monoclinic Be2Si2As3P (space group No. 5) / r²SCAN / C11: 177 GPa / C12: 53.7 GPa / C13: 34.9 GPa / C22: 153 GPa / C23: 54.2 GPa / C33: 174 GPa